Simulation summary

gaseous MnI(CO)5, name: pentacarbonyliodomanganese | binary-encounter-Bethe (BEB) theory on G0W0 levels//ωB97X-D3(BJ) (remark: not checked against measurements) | σ_ion (total, electron impact, 70 eV): 23.1 Å² | σ_ion (total, electron impact, 100 eV): 23.3 Å² | σ_ion (total, electron impact, 200 eV): 19.6 Å² | σ_ion (total, electron impact, 500 eV): 12.1 Å² | σ_ion (total, electron impact, 1000 eV): 7.53 Å²
hydroxylated monoclinic HfO2(001), with 7.6 bridging OH per nm², after adding 7.6 HF per nm², one impact of a neutral 50 eV Ar atom, incident along the normal, aimed at a point 0.1 Å from the highest Hf atom, on a line that passes 0.70 Å from F at the top and 1.99 Å from H at the top, slab at 0 K | r²SCAN molecular dynamics (remark: not checked against measurements; a longer run might end differently; an atom too slow to escape was removed all the same; one trajectory, not a mean) | N_broken, slab bonds still broken between remaining atoms after relaxing: 1 | bond formation count in the slab between the remaining atoms, after relaxing: 0.00
nickel trialuminide (NiAl3) (Pnma, no. 62), cementite structure with lattice parameters c < a < b, shear on the (010) plane in the [001] direction, remaining stresses relaxed to zero | RPBE (remark: the same calculation in r2SCAN missed its lab check) | τ_ideal (true shear stress, first peak): 7.79 GPa
amorphous In-Ga-Zn oxide (In:Ga:Zn = 2:3:1), Ga atom (bonded to 5 O; 3.81 Å from the defect) at an O vacancy (charge +2; the missing O was bonded to 1 In and 2 Ga; nearest metals Ga at 2.3 Å, Ga at 2.4 Å, In at 2.6 Å, Zn at 2.8 Å and Ga at 3.1 Å) | LAK on r²SCAN geometries (remark: such values missed their lab check; a learned potential made the glass; includes a lasting rearrangement of the glass) | ⁷¹Ga quadrupolar coupling constant C_Q: -9.2 MHz
gas-phase ligand exchange NbH3Cp2 + Zn(C2H5)2 → NbH2(C2H5)Cp2 + ZnH(C2H5) | transition-state theory with Eckart tunneling on PW6B95-D3(BJ)//ωB97X-D3(BJ) (remark: not checked against measurements) | log10 of the high-pressure-limit rate constant (cm³ molecule⁻¹ s⁻¹) at 100 °C: -32.1 | log10 of the high-pressure-limit rate constant (cm³ molecule⁻¹ s⁻¹) at 200 °C: -28.6 | log10 of the high-pressure-limit rate constant (cm³ molecule⁻¹ s⁻¹) at 300 °C: -26.2 | log10 of the high-pressure-limit rate constant (cm³ molecule⁻¹ s⁻¹) at 400 °C: -24.6
a-InGaO (In:Ga = 1:5), O atom (bonded to 1 In and 2 Ga at 1.84 to 2.40 Å), melt-quench model no. 4, without defects | r2SCAN (remark: such values missed their lab check; a learned potential made the glass) | ¹⁷O quadrupole coupling C_Q (eQV_zz/h): 5.07 MHz | η (EFG): 0.28
Ti_5 cluster on 1L-MoS2, lowest-energy isomer identified, without surface reaction | PBEsol (remark: the same calculation in r2SCAN+rVV10 missed its lab check; the intact adatom is only metastable; rests on an intact structure that is metastable against reacting with the surface) | cluster binding energy per atom vs. separated adatoms on the surface (positive = bound): 1.36 eV | energy to remove one atom from the cluster as an isolated adatom: 1.85 eV
an N vacancy with added H near the interface of SiO2 on the polar faces of GaN, 5.9 Å into the GaN from interface 2, the N face, (000-1), of GaN against SiO2 | r2SCAN (remark: one site in one model; not checked against measurements) | H binding energy, interstitial reference 4.8 Å into the GaN (positive = bound), n-type limit with E_F at the GaN CBM: 1.97 eV
gas-phase ligand exchange ScCl3 + Si(CH3)3(N(CH3)2) → Sc(N(CH3)2)Cl2 + SiCl(CH3)3 | transition-state theory with Eckart tunneling on PBE0-D3(BJ)//ωB97X-D3(BJ) (remark: not checked against measurements; overstated, as the saddle lies below the reactants; the pair may be trapped as a complex) | log10 of the high-pressure-limit rate constant (cm³ molecule⁻¹ s⁻¹) at 100 °C: -17.4 | log10 of the high-pressure-limit rate constant (cm³ molecule⁻¹ s⁻¹) at 200 °C: -17.1 | log10 of the high-pressure-limit rate constant (cm³ molecule⁻¹ s⁻¹) at 300 °C: -16.9 | log10 of the high-pressure-limit rate constant (cm³ molecule⁻¹ s⁻¹) at 400 °C: -16.8
4H-carborundum (P6_3mc, no. 186), Be_Si-Mg_Si, hh configuration (hexagonal Si site + hexagonal Si site), total magnetic moment 2 μB for q = 0 and 1 μB for q = -1, metastable configuration for q = -1 | HSE06 + one-dimensional multiphonon theory (remark: the spin is unsure; the carrier changes its orbital on the way; from an extrapolated curve; near or past the s-wave limit, so it only shows fast capture; such values missed their lab check badly, and real capture can be far faster) | direct nonradiative multiphonon hole capture cross section at room temperature, initial charge state -1: 1.4e-14 cm² | direct nonradiative multiphonon hole capture cross section at T = 150 K, initial charge state -1: 2.3e-14 cm² | direct nonradiative multiphonon hole capture cross section at T = 450 K, initial charge state -1: 1.3e-14 cm² | C_p (300 K, direct multiphonon capture, defect charge q = -1 before capture): 1.3e-07 cm³/s | apparent activation energy E_σ for hole capture at charge -1, from the cross-section near 300 K: -0.01 eV
HfZrO4 (Pc), Ga on Hf's site next to Ga on Hf's site, polar orthorhombic phase, Hf and Zr in alternate (001) planes, charge -2 | r2SCAN | Bader effective charge of an individual O atom at a distance of 4.9 Å from the defect center: -1.31 e | Bader effective charge of an individual Zr atom at a distance of 5.3 Å from the defect center: 2.66 e
reaction Al(CH3CH(CH2)CH3)I2* → Al(CH3CH(CH2)CH3)I* + I* on Al-terminated D023-ZrAl3(110) | harmonic transition-state theory on RPBE//rev-vdW-DF2 (remark: no saddle was found on the path; a reactant or product has no intact minimum) | log10 of the backward rate constant in site⁻¹ s⁻¹ at 300 °C and unit coverages: 8.9